Simulation summary

compound & space group & case & functional & remark & result \\
\hline
an isolated pair of neutral Se and Y atoms & - & lowest electronic state found & scalar-relativistic r²SCAN & - & highest occupied orbital energy (1.3 Å apart) -2.62 eV; highest occupied orbital energy (1.4 Å apart) -3.34 eV; highest occupied orbital energy (1.5 Å apart) -2.88 eV; highest occupied orbital energy (1.6 Å apart) -3.69 eV; highest occupied orbital energy (1.8 Å apart) -3.76 eV; highest occupied orbital energy (2 Å apart) -3.92 eV \\
Si-Si bond cleavage in Si(OH)$_2$F-SiH$_3$ (a cluster model of silicon) by OH⁻ in aqueous solution & - & 3 further explicit waters, etchant at 1 mol/L, associative path & PBE0-D3(BJ)/SMD//B3LYP-D4 & this method missed its lab check & Gibbs energy barrier at 25 °C (largest rise from the reactants or any minimum reached first) 51.3 kJ/mol; log10 of the Eyring rate per bond in s⁻¹ (25 °C, 1 mol/L of etchant) 3.8 \\
cubic RhAl (rhodium aluminide) & Pm-3m & Mg substituting for Al at the (110) antiphase boundary, with a shift of 1/2[1-11], after sliding sideways from the ideal structure & PBEsol on r²SCAN geometries & not checked against measurements & segregation energy (on the site nearest the fault plane, negative if bound) 0.426 eV; segregation energy (on the lowest site near the fault, negative if bound) 0.192 eV \\
HfO$_2$(-111) (monoclinic, hydroxylated, terminal OH 2.3/nm², bridging OH 2.3/nm²) & - & loss peak (mostly the O-H stretch of hydrogen-bonded OH bonded to two Hf) in the infrared difference spectrum (after less before, reacting groups only, field normal to the surface, 20 cm-1 line width) of the step O-H* + SiMe2(NMe2)2 → O-SiMe2(NMe2)* + HNMe2, 1.3 nm² cell & r²SCAN+rVV10 & such values missed their lab check in r2SCAN+rVV10; the product may have lower forms & harmonic wavenumber 3112 cm-1 \\
interstitial carbon near the 4H-SiC(1-100)/SiO$_2$ interface & - & 5.7 Å into the amorphous SiO2 from interface 1, bonded to 1 O + 1 Si at charge +2, bonded to 1 O + 2 Si at charge -2 & DFT-HSE06 & one site in one model; a metastable level; includes a wider rearrangement of the stack; this method missed its lab check; includes rebonding & vertical level above valence band of 4H-SiC (charge +1 to 0) 2.84 eV; relaxation energy after the vertical transition (charge +1 to 0) 2.45 eV; vertical level above valence band of 4H-SiC (charge 0 to +1) -0.07 eV; relaxation energy after the vertical transition (charge 0 to +1) 0.46 eV; mass-weighted displacement ΔQ between the charge states (+1/0) 5.8 amu^½ Å \\
the gas-phase dissociation GaMe2(OtBu)⁻ → GaMe(OtBu)⁻ + CH3 & - & - & ωB97M-V//ωB97X-D3(BJ) & not checked against measurements; the ion is at best metastable & dissociation energy at 0 K 1.71 eV \\
gaseous MoSCl4 & - & name: tetrachlorosulfidomolybdenum & ωB97X-D3(BJ) & - & Hirshfeld charge on the Mo atom 0.65 e; Hirshfeld charge on the S atom -0.01 e; Hirshfeld charge on each Cl atom -0.16 e \\
brookite TiO2 with 5 Ge for Ti in 8 formula units & - & one quasi-random cell, stress-free & DFT-PBEsol & the same calculation in r2SCAN+rVV10 missed its lab check; these methods wrongly put other TiO2 phases below rutile; the brookite cell's phonons weren't tested & energy relative to the rutile phase 56.0 meV per formula unit \\
gaseous GaCl(NMe2) & - & name: chloro(dimethylamido)gallium & binary-encounter-Bethe (BEB) theory on Hartree-Fock orbitals with an ωB97M-V threshold & not checked against measurements & total electron-impact ionization cross section at 70 eV 13.6 Å²; total electron-impact ionization cross section at 100 eV 13.2 Å²; total electron-impact ionization cross section at 200 eV 10.6 Å²; total electron-impact ionization cross section at 500 eV 6.39 Å²; total electron-impact ionization cross section at 1000 eV 3.95 Å² \\
glassy InGaZnO$_4$ & - & hydroxyl's O at interstitial H (charge +1) & LAK with a full core hole on r²SCAN geometries & such values missed their lab check; a learned potential made the glass; some sites aren't minima in HSE06; some sites include a lasting rearrangement of the glass & scatter (1σ) of the shift of the centroid of the O K-edge absorption (over 61 sites) 0.20 eV; shift of the centroid of the O K-edge absorption (relative to the same atom without the defect, mean over the 4 sites where it's bonded to 1 Ga and 1 Zn) 0.86 eV; shift of the centroid of the O K-edge absorption (relative to the same atom without the defect, mean over the 7 sites where it's bonded to 1 Ga and 2 Zn) 0.85 eV; shift of the centroid of the O K-edge absorption (relative to the same atom without the defect, mean over the 6 sites where it's bonded to 2 In and 1 Ga) 0.98 eV; shift of the centroid of the O K-edge absorption (relative to the same atom without the defect, mean over the 4 sites where it's bonded to 2 In and 1 Zn) 0.92 eV; shift of the centroid of the O K-edge absorption (relative to the same atom without the defect, mean over the 3 sites where it's bonded to 3 In) 0.88 eV \\
reaction Mo((CH3)3CNH)(NH2)* → Mo((CH3)3CN)(NH2)* + H* on Mo/N-terminated β-Mo2N(001) & - & - & rev-vdW-DF2 & this method puts whole depositions too far uphill; the program warned about an electronic state & reaction energy (each species adsorbed separately) -0.53 eV \\
wurtzite GaN with Mg on 8.33% of the cation sites and Hf on 8.33% of the cation sites & - & (0001) film at -2% biaxial strain, one quasi-random Ga40Mg4Hf4N48 cell & r²SCAN+rVV10 & - & effective coordination number of Ga 4.0; mean bond length of Ga 1.932 Å; effective coordination number of Mg 4.0; mean bond length of Mg 2.031 Å; effective coordination number of Hf 4.0; mean bond length of Hf 2.025 Å \\
Ir(111), with a quarter layer of O in fcc hollows (2×2) & - & surface O atom (bonded to Ir, and to C of the adsorbate; 0.8 Å above the adsorbate-free surface's top heavy atom) beside reacted dicobalt hexacarbonyl tert-butylacetylene (split into C10H10Co2O4 (on Ir), CO (on Ir and O) and CO2 (with O from the slab, with no bond to the surface)), coverage 0.98 per nm² & PBEsol ΔSCF on r²SCAN+rVV10 geometries & its lab check passed, but had no case like this; other products may be lower & core-level O 1s binding energy (from the Fermi level, calibrated to one measured line) 530.49 eV \\
amorphous In-Ga oxide (In:Ga = 1:2) & - & 48 Ga atoms, defect-free, quenched sample 1 & HSE06 on r²SCAN geometries & such values missed their lab check; a learned potential made the glass & mean size of the quadrupole coupling C_Q of ⁷¹Ga (over all) 17.9 MHz; mean size of the quadrupole coupling C_Q of ⁷¹Ga (over the 18 bonded to 4 O) 16.6 MHz; mean size of the quadrupole coupling C_Q of ⁷¹Ga (over the 27 bonded to 5 O) 18.0 MHz; mean size of the quadrupole coupling C_Q of ⁷¹Ga (over the 3 bonded to 6 O) 24.0 MHz \\
gas-phase reaction Sn(GeH3)Cl3 → SnCl3 + GeH3 & - & - & a collision-limit estimate on r²SCAN-D4//PBE0-D3(BJ) & not checked against measurements & log10 of an upper bound on the high-pressure rate constant in s⁻¹ (200 °C) -7.9; log10 of an upper bound on the high-pressure rate constant in s⁻¹ (300 °C) -3.3; log10 of an upper bound on the high-pressure rate constant in s⁻¹ (400 °C) -0.1 \\
orthorhombic HfSi (hafnium monosilicide) & Pnma & 0.2 at.% excess Hf & PBEsol + transition-state theory with r²SCAN vibrations & the same calculation in r2SCAN missed its lab check on diffusion in compounds; a lower path may exist & Arrhenius activation energy at 300 °C of the net-transport (not tracer) diffusivity of whole formula units (along a) 3.84 eV; log10 of the net-transport (not tracer) diffusivity of whole formula units in cm²/s at 100 °C (along a) -54.0; log10 of the net-transport (not tracer) diffusivity of whole formula units in cm²/s at 300 °C (along a) -35.9; log10 of the net-transport (not tracer) diffusivity of whole formula units in cm²/s at 400 °C (along a) -30.9 \\